DFT results

rVV10 predicts that Zr3S2Se4 (R3) (-1% uniaxial strain along [0001]) has a lowest optical phonon at the zone centre (negative if imaginary) of 60.59 cm⁻¹.
r2SCAN meta-GGA predicts that trigonal BiF6Na (No. 149) has a lowest optical phonon at the zone centre (negative if imaginary) of 73.72 cm⁻¹.
r2SCAN meta-GGA predicts that Cd2Zn3Se3Te2 (R3m) has a lowest optical phonon at the zone centre (negative if imaginary) of 25.17 cm⁻¹.
rVV10 predicts that CdI2-type VI2 (P-3m1) has a lowest optical phonon at the zone centre (negative if imaginary) of 88.13 cm⁻¹.